[DFT-PBEsol] TiSiO₄ [F4̄3m, no. 216]: VRH shear modulus G = 25.87 GPa, Hill Young's modulus EH = 72.28 GPa, elastic modulus C11 = 139.9 GPa, elastic modulus C12 = 105.5 GPa, elastic modulus C44 = 34.07 GPa
[DFT (LDA)] CsSrCl₃ [Cm, no. 8], ε_[100] = -1.5%, uniaxial: calculated energy gap = 4.72 eV